{"compound": "ErB₂C", "space_group": "#51", "method": "PET-OMat-S (machine-learned potential)", "remark": "without LO-TO splitting", "highest zone-center phonon [cm-1]": 1362}
{"compound": "AlFe₃U₂", "space_group": "#194", "method": "DFT-r2SCAN", "remark": "doubtful; without LO-TO splitting", "highest zone-center phonon [cm-1]": 386}
{"compound": "GaNi₃Pt₄", "space_group": "#139", "method": "MACE-MPA-0 (machine-learned potential)", "remark": "without LO-TO splitting", "highest zone-center phonon [cm-1]": 222}
{"compound": "Sn₆ScY", "space_group": "#123", "method": "PET-MAD-S 1.6 (machine-learned potential)", "remark": "without LO-TO splitting", "highest zone-center phonon [cm-1]": 153}